Simulation summary

With DFT-PBEsol, we obtain for hexagonal Gd$_2$O$_3$ in P-3m1 (+1.5% biaxial strain in (10-10), no Poisson relaxation) a largest on-site spin moment of 6.780 μ_B, an energy difference ΔE with respect to the unstrained lattice of 5.219 meV atom⁻¹ and an average in-plane stress (tensile positive) of 4.311 GPa.
With DFT-r2SCAN, we obtain for Cu$_4$P$_2$O$_9$ in Pnma (lattice parameters set to Ni$_4$P$_2$O$_9$ values) a largest on-site spin moment of 0.732 μ_B.
Calculations on Li2MnSiO4 in Pmn21 with DFT-r2SCAN yield a largest on-site spin moment of 4.500 μ_B.
With TPSS, we obtain for KLuFeCl$_6$ in P312 a largest on-site spin moment of 3.537 μ_B.